AuIr2Te4 (No. 227) by r²SCAN+rVV10 -> calculated band-gap energy (incl. SOC) 0.00 eV
NaSr2WO6 (No. 14) by r2SCAN -> calculated band-gap energy (incl. SOC) 0.00 eV
Mg4GaBi2 (No. 1) by HSE06 -> calculated band-gap energy (incl. SOC) 0.00 eV
SnTe2Se (No. 63) by HSE06 -> calculated band-gap energy (incl. SOC) 0.00 eV
PdAuGa2 (P21/m) by r2SCAN -> calculated band-gap energy (incl. SOC) 0.00 eV
CaIn2Bi3 (No. 15) by r²SCAN+rVV10 -> calculated band-gap energy (incl. SOC) 0.00 eV
Mg3Au4Sn (No. 229) by r2SCAN -> calculated band-gap energy (incl. SOC) 0.00 eV
W2MoSi6 (No. 21) by r2SCAN -> calculated band-gap energy (incl. SOC) 0.00 eV
Hf4MnNiP2 (Pm) by r2SCAN -> calculated band-gap energy (incl. SOC) 0.00 eV
Ba2Au3In5 (Ibam) by r2SCAN -> calculated band-gap energy (incl. SOC) 0.00 eV
TaNb2Ru5 (No. 55) by r2SCAN -> calculated band-gap energy (incl. SOC) 0.00 eV
LaIr (No. 63) by r2SCAN -> calculated band-gap energy (incl. SOC) 0.00 eV
Hf2FeCo (No. 225) by r2SCAN -> calculated band-gap energy (incl. SOC) 0.00 eV
NaPdTeO6 (No. 163) by r2SCAN -> calculated band-gap energy (incl. SOC) 0.00 eV
La5Pt2In4 (No. 55) by r2SCAN -> calculated band-gap energy (incl. SOC) 0.00 eV
Y3TaN4 (No. 65) by r2SCAN -> calculated band-gap energy (incl. SOC) 0.00 eV
Sr2Au3SnGe4 (No. 115) by r2SCAN -> calculated band-gap energy (incl. SOC) 0.00 eV
SrPt2Sb2 (No. 11) by HSE06 -> calculated band-gap energy (incl. SOC) 0.00 eV [experiment: SrPt2Sb2 (phase not stated): band gap = 0 eV (a metal, no gap)]
SnGe2Te3 (Immm) by r²SCAN+rVV10 -> calculated band-gap energy (incl. SOC) 0.00 eV
PbTiTaO6 (No. 163) by HSE06 -> calculated band-gap energy (incl. SOC) 0.00 eV
LaInBi2 (No. 123) by HSE06 -> calculated band-gap energy (incl. SOC) 0.00 eV
BaSn6Bi2 (No. 12) by r²SCAN+rVV10 -> calculated band-gap energy (incl. SOC) 0.00 eV
TmHg (No. 221) by r2SCAN (remark: 4f levels left out) -> calculated band-gap energy (incl. SOC) 0.00 eV
ScAu4Zn2Al (R-3m) by r2SCAN -> calculated band-gap energy (incl. SOC) 0.00 eV
CuRhTe4 (No. 10) by HSE06 -> calculated band-gap energy (incl. SOC) 0.00 eV
TlAuBr3 (Cmc21) by r²SCAN+rVV10 -> calculated band-gap energy (incl. SOC) 0.00 eV
Ba6AuZn2 (No. 12) by r2SCAN -> calculated band-gap energy (incl. SOC) 0.00 eV
BaZr2Bi2 (No. 139) by r²SCAN+rVV10 -> calculated band-gap energy (incl. SOC) 0.00 eV
K2PdPtBr6 (No. 225) by r²SCAN+rVV10 -> calculated band-gap energy (incl. SOC) 0.00 eV
Sr2Ir2Zn3Ga (No. 8) by r2SCAN -> calculated band-gap energy (incl. SOC) 0.00 eV
ScRhPdBi (No. 216) by r2SCAN -> calculated band-gap energy (incl. SOC) 0.00 eV
BaIr3Si2 (P6/mmm) by r2SCAN -> calculated band-gap energy (incl. SOC) 0.00 eV